Computed values

According to r2SCAN meta-GGA, a (001) slab of ScTi3 (thickness ≈ 9 Å, indexed as {0001} in the underlying hexagonal cell, Sn substituted for the outermost Sc) (remark: doubtful) has an electron work function of 4.31 eV. At the PBEsol+SOC level, Ir5Co(10-10) surface (#189) (4.0 Å thick film) (remark: not the ground state) shows an electron work function of 5.25 eV. At the HSE12s level, Ru2Si(001) surface (#12) (21.7 Å thick film) shows an electron work function of 4.36 eV. At the optPBE-vdW level, Au5CuSn6(11-20) surface (#162) (11.2 Å thick film) shows an electron work function of 4.49 eV. At the r2SCAN meta-GGA level, a 2D sheet of PtSnNb2S8 shows an electron work function of 5.91 eV. According to r2SCAN meta-GGA, TaNiSi(10-11) surface (#166) (13.2 Å thick film) has an electron work function of 4.76 eV. According to GGA-PBEsol, the (110) surface of VMnFeCo (F-43m) (4.0 Å film) (remark: doubtful) has an electron work function of 4.70 eV. At the GAM level, Y5Ru4Ga(101) surface (#123) (13.3 Å thick film) shows an electron work function of 3.44 eV.